DFT results

Formula  Symmetry  Case  Functional  E$_{form}$ [eV atom⁻¹]
CoAlO$_3$  R32  no spin  r²SCAN+U  -2.3
FeTaV2O8  P2/m  -  r²SCAN+U  -2.5
FeAlO$_3$  R32  -  r²SCAN+U  -2.5
CsPbH$_3$  Pm$\bar{3}$m  -  r2SCAN meta-GGA  0.0
ReMn  Pm$\bar{3}$m  -  r2SCAN meta-GGA  0.1
VB3C  Pmn21  no spin  r2SCAN meta-GGA  -0.1
MgMn$_2$ZnGe$_2$  P4mm  -  r2SCAN meta-GGA  -0.2
Li2MgSn  P63/mmc  -  DFT (PBE)  -0.3
MgCu$_3$Au$_6$  P4/mmm  -  r2SCAN meta-GGA  -0.2
Ce$_2$MgB$_6$C$_3$  P6/mmm  -  r2SCAN meta-GGA  -0.5
MnFeO$_3$  C2/m  -  r2SCAN meta-GGA  -1.9
MnV(BO$_3$)$_2$  P$\bar{1}$  -  r²SCAN+U  -2.5